First-principles data

## monoclinic NiCu<sub>4</sub>Ag<sub>2</sub>In<sub>2</sub> in C2/m, monoclinic
vdW-DF-C09 results
remark: doubtful: it includes the strain energy of another functional's geometry
E<sub>form</sub>: 0.05 eV per atom